DFT results

- corundum-type Ga₂O₃, Siᵢ defect, net charge +4 e: r2SCAN smallest eigenvalue of the on-site force-constant matrix of Si 27.3 eV/Å², on-site force constant of Si along the intermediate principal axis 27.3 eV/Å², on-site force constant of Si along the stiffest direction 39.7 eV/Å²